{"formula": "MgHgI4", "sg": "P21/m", "case": "sheet, 1 layer", "xc": "PBEsol+D3(BJ)", "calculated E_gap [eV]": 2.0}
{"formula": "t-hafnium oxide", "case": "(100) slab, 3.6 Å film", "xc": "revPBE", "remark": "doubtful: it includes the strain energy of another functional's geometry", "surface energy [J/m²]": 0.8}
{"formula": "SSeW", "sg": "#160", "case": "freestanding sheet, 1 layer", "xc": "DFT (LDA)", "remark": "doubtful", "electron band mass [m₀]": 0.64}
{"formula": "cubic cadmium sulfide", "sg": "#216", "case": "(110) slab, 8.2 Å film", "experiment": "CdS (phase not stated): ionisation energy 6.7 eV (single crystal, (110) face, 1x1 surface)", "xc": "SCAN", "ionization potential (IP) [eV]": 6.3}
{"formula": "AgGaSeTe", "sg": "#156", "case": "(11-20) slab, 9.6 Å film", "xc": "PET-OMat-S (machine-learned potential)", "surface energy [J/m²]": -0.4}
{"formula": "As2In3P", "sg": "#156", "xc": "PET-OMat-S+D3(BJ) (machine-learned potential)", "V/N [A^3/atom]": 28}
{"formula": "Ta2O5", "sg": "Pmmn", "case": "(010) surface, 19.7 Å film", "xc": "revPBE", "remark": "doubtful: it includes the strain energy of another functional's geometry", "surface energy [J/m²]": 0.5}
{"formula": "CdPbTe2", "sg": "#166", "xc": "PET-MAD-S 1.6 (machine-learned potential)", "lowest Γ-point phonon frequency excluding acoustic modes (imaginary reported as negative) [cm⁻¹]": 30.30}
{"formula": "Al4AsPSb2", "sg": "#6", "xc": "DFT-PBEsol", "calculated E_gap [eV]": 0.8}
{"formula": "Al5InN6", "sg": "#156", "case": "substitutional C impurity at the N site (C_N) (site 4 of 6), 16.7% C", "xc": "DFT-PBE", "remark": "doubtful", "total magnetic moment per cell [μB]": 0.284, "largest on-site spin moment [μB]": 0.150}
{"formula": "GeSi4Sn", "sg": "#156", "xc": "DFT-PBE", "bulk modulus K [GPa]": 70}
{"formula": "PbSnSTe", "sg": "R3m", "case": "(11-20) surface, 8.6 Å film", "xc": "DFT-PBEsol", "ionization potential (IP) [eV]": 4.5}